r2SCAN meta-GGA predicts that GeO5Pb3 [Pmc21] has a density of 8.74 g/cm³, an energy above competing phases of 42 meV/atom and a cohesive energy of 4.38 eV/atom.
HSE06+D3 predicts that CaCdIn(OH)S3 [P3m1] has a formation energy of -1.3 eV per atom.
the study of adsorption in HSE06 (starting from r2SCAN's structures) gives the alpha-Li2O5Te2(100) surface (slab: large) an adsorption energy of OH by HSE06 of 2.09 eV.
r2SCAN+rVV10 predicts that the Ag8Ba3S16Si4Sr(010) surface [F222] has a surface energy of 0.5 J/m².